{"compound": "Te2W", "system": "two-dimensional (2D) nanosheet, bilayer, 180° twist, Te above a hollow site", "method": "GGA-PBE", "electron affinity (EA) [eV]": 3.57}
{"compound": "Bi2SeTe2", "system": "sheet, two layers, turned 180°, Te over Bi", "method": "LDA", "remark": "doubtful", "electron affinity (EA) [eV]": 4.85}